Computed values

Compound	Symmetry	Theory	Atomic volume [Å3/atom]
CdHg4Se3Te2	Imm2	Stillinger-Weber (force field)	30.3
Be4IrAl	F-43m	DFT-r2SCAN	9.4
NaLiTa2S4	P-3m1	DFT-r2SCAN	16.7
MoWO5	I4mm	DFT-HSE06	17.3